DFT results

amorphous SiO2 with 4.1 OH per nm², reaction O-[C6H12BO2]* + MoO2Cl2 → O-MoOCl2(O[C6H12BO2])* at a full inhibitor layer of pinacolborane (bound by HBpin + H* → BC6H12O2* + H2; 2.8 per nm²), 1.45 nm² cell, gas at 10 Pa by transition-state theory on optB88-vdW//r2SCAN+rVV10 (remark: not checked against measurements; an unconfirmed saddle; one patch of a glass that a learned potential made; the product can fall back, so it assumes a further step that takes 1 s; the reference layer relaxed to a lower form; the slab has a lower form; with estimated vibrations) => log10(net TOF / s⁻¹) at 250 °C, without competing reactions -11.5, log10(net TOF / s⁻¹) at 400 °C, without competing reactions -12.0, log10(net TOF / s⁻¹) at 550 °C, without competing reactions -12.2
saddle point of the gas-phase HF + Si(NH$_2$)(OSiH$_3$)$_3$ → NH$_3$ + SiF(OSiH$_3$)$_3$ reaction, singlet path; second reactant: a molecular model of an amino group on oxide; surface modeled: silicon oxynitride by ωB97X-D3(BJ) => imaginary frequency magnitude 220 cm^-1, Hirshfeld charge of the first reactant fragment -0.15 e
free-standing (111) slab of nonpolar orthorhombic (Pbcn) HfO$_2$ with 5 cation layers, orientation given for a 4.9 × 5.7 × 5.2 Å bulk cell, each surface with 2 NH in place of 2 O per 48 Å² by r2SCAN+rVV10 (remark: not checked against measurements; it may have no barrier to the lower form; sensitive to the arrangement of H; only metastable; the k-mesh can miss a band edge) => depth of the bulk conduction band minimum below the higher of the two surface vacuum levels 1.71 eV, depth of the bulk conduction band minimum below vacuum on the lower-vacuum-level side 1.37 eV
AsF$_3$⁻(g) → AsF$_2$⁻(g) + F(g) by ωB97M-V//ωB97X-D3(BJ) (remark: not checked against measurements) => dissociation energy at 0 K 4.45 eV
all-amorphous Al$_2$O$_3$-on-InGaZnO$_4$ stack, O atom (bonded to 3 Al at 1.77 to 1.80 Å; 2.7 Å from the defect's centre; 1.5 Å into the amorphous Al2O3 from the interface) at an O vacancy with added N (charge +1; 0.1 Å into the amorphous InGaZnO4 from the interface) in a stack by r2SCAN ΔSCF on HSE06 geometries (remark: atoms' shifts narrowly missed their lab check; one small model of the interface; includes a wider rearrangement of the stack; the band offset between the layers probably has the wrong sign) => O 1s binding energy shift relative to the average inside the defect-free amorphous InGaZnO$_4$ 1.83 eV
bare, unpassivated (001) surface of the C54 polymorph of TiSi$_2$, Br atom (bonded to H, and to Ti of the surface) of intact adsorbed HBr, coverage = 0.64/nm2 by r2SCAN+rVV10 (remark: the thin slab distorts; the surface is metastable, as it has a lower form; at best metastable, as a reacted form is lower) => length of the Br–H bond 1.44 Å, adsorbate–substrate bond distance d(Br–Ti) 2.76 Å, height above the topmost non-hydrogen atom of the adsorbate-free surface 2.7 Å
Ti-site co-substituted SrTiO$_3$ perovskite (1 Zn + 2 Ta, 8-f.u. cell), minimum-energy configuration among those sampled, fully optimized, P1 symmetry, a ≤ b ≤ c in pseudocubic notation by PBEsol (remark: not checked against measurements; the cell is polar, so this may be a frozen ferroelectric's response; omits the quantum motion that keeps real SrTiO3 non-polar; includes local shifts around the defects) => point-charge polarization with formal ionic charges 10.0 μC/cm2
monoclinic ZrO$_2$, Cl dopant on an O site adjacent to a F dopant on an O site, ground-state configuration in each charge state by r2SCAN (remark: not checked against measurements) => minimum principal component of the elastic dipole tensor, charge state +2, Fermi level at the valence band maximum (positive for expansion) -2.6 eV, P$_2$ (principal elastic dipole components ordered P$_1$ ≤ P$_2$ ≤ P$_3$, positive = expansive), q = +2, E$_F$ = E$_{VBM}$ 6.2 eV, highest principal component of the elastic dipole tensor, P$_{max}$ (charge state +2, Fermi level at the valence band maximum, positive for expansion of the host) 20.9 eV